Formula & Space group & Case & Theory & Result \\
\hline
tetragonal BaNd$_2$BeO$_5$ & I4/mcm, #140 & - & r²SCAN & enthalpy of formation -3.31 eV atom⁻¹ \\
orthorhombic TiVSi$_4$ & F222, #22 & wavelength: 250, thickness: 10 & PBEsol, from the optical spectrum & Drude plasma energy ħω_p 3.83 eV \\
Ba3CeSe7 & Imm2 & - & AMSET without the carriers' screening of phonons (r2SCAN's bands fitted to HSE06's, with spin-orbit coupling) & polar optical phonon (POP) fraction of intrinsic hole scattering at 600 K 96 %; ratio of the maximum p-type power factor along the best axis to the worst-axis power factor at the same carrier concentration (AMSET, 600 K) 2.4; AMSET best-axis power factor S²σ at optimal hole doping at 600 K 2.3 μW/(cm K²); p-type conductivity at p = 10¹⁹ cm⁻³ and 600 K (AMSET) 1 S/cm; hole mobility at p = 10¹⁹ cm⁻³ and 600 K (AMSET) 1 cm2/V·s \\
MgScZr2N4 & P4/mmm & - & r²SCAN & net magnetic moment μ 0.00 μ_B/atom \\
hexagonal MoReSi$_2$(20$\bar{2}$3) surface & P$\bar{6}$m2, #187 & - & r²SCAN & specific surface energy 2.58 J m-2 \\
orthorhombic AgSn$_2$P$_3$(110) surface & Cmc2$_1$, #36 & - & r2SCAN+rVV10 & specific surface energy 0.66 J m-2 \\
PbGe2O6 & P321 & - & r²SCAN & calculated band gap 0.82 eV \\
cubic Ba$_2$Pd(111) surface & Fd$\bar{3}$m, #227 & a different cut & r²SCAN & specific surface energy 0.36 J m-2 \\
Ra6Pt2TlBi & Pmn21 & - & r2SCAN+rVV10 & modulus of rigidity 10 GPa; elastic modulus (E) 27 GPa \\
orthorhombic Li$_3$Ta$_3$OS$_2$F$_{12}$ & Cmcm, #63 & - & r2SCANh & cell volume per atom 18.9 Å3/atom \\
trigonal Mg$_2$VO$_3$ & P$\bar{3}$m1, #164 & - & r2SCAN+U & ρ$_{calc}$ 4.28 g/cm³; energy relative to the most stable decomposition products -1 meV per atom \\
cubic CsRbTlAsTe$_3$(100) surface & P2$_1$3, #198 & - & r2SCAN+rVV10 & specific surface energy 0.24 J m-2 \\